1. K2ZrAs2O6 (R-3m): HSE06 ε_∞ 3.30, lowest optical phonon frequency at Γ 47 cm-1, max. Gamma-point phonon frequency (incl. LO/TO splitting) 784 cm-1
2. NaY(IO3)4 (Cc): r²SCAN ε_∞ 3.83
3. WMoO6 (Pc): r²SCAN ε_∞ 5.63
4. LuAgS2 (I41md): r²SCAN ε_∞ 7.08
5. scandium sesquiselenide (C2/m): r²SCAN ε_∞ 8.46, frequency of the lowest-lying optical mode 98 cm-1, max. Gamma-point phonon frequency (incl. LO/TO splitting) 312 cm-1, greatest of the three principal refractive indices 2.95, largest principal component of the Born dynamical charge on scandium 6.83 e
6. K3Sc(BO3)2 (P-3m1): r²SCAN ε_∞ 2.78, frequency of the lowest-lying optical mode 105 cm-1, max. Gamma-point phonon frequency (incl. LO/TO splitting) 1339 cm-1, inverse effective dielectric constant (1/ε_∞ − 1/ε_0) 0.236
7. Ta2O4IBr (Amm2): r²SCAN ε_∞ 5.68
8. PtPS (P21/c): r²SCAN ε_∞ 12.45, lowest optical phonon frequency at Γ 56 cm-1, max. Gamma-point phonon frequency (incl. LO/TO splitting) 506 cm-1, inverse effective dielectric constant (1/ε_∞ − 1/ε_0) 0.0079